Calculated properties

Crystal, Space group, System, Theory, Remark, Isotropic part of the ¹¹⁵In hyperfine interaction [MHz], Axial hyperfine parameter b for indium-115 (with A∥ = a + 2b) [MHz]
bixbyite In2O3, Ia-3, "W on In's site next to a vacancy of In, charge +1, spin 1/2, on the In site with 6 O at a mean 2.18 Å and the In site with 6 O at a mean 2.19 Å, about C1 symmetry, nucleus: In with 6 O at 2.10 to 2.27 Å, 2.22 Å from the atom with the most spin", DD-PBE0 on HSE06 geometries, this charge is never the stable one; the isotropic part lacks core polarization, -72.2, -2.53